{"compound": "ZnO(10-10) (wurtzite, clean surface)", "system": "surface Zn atom (bonded to 2 O, and to Cl of the adsorbate; 0.1 Å above the adsorbate-free surface's top heavy atom) beside the adsorbed product of the step TiCl3* → TiCl2* + Cl* (earlier: TiCl4 dissociates at its bond to Cl), surface coverage 0.75 nm⁻²", "method": "r²SCAN ΔSCF on r²SCAN+rVV10 geometries", "remark": "its lab check passed, but had no case like this; the product may have lower forms", "core-level Zn 2p3/2 binding-energy shift (relative to the substrate's own line) [eV]": 1.52, "initial-state part of the Zn 2p3/2 shift (relative to the substrate's own line) [eV]": 1.56, "final-state (screening) part of the Zn 2p3/2 shift (relative to the substrate's own line) [eV]": -0.04}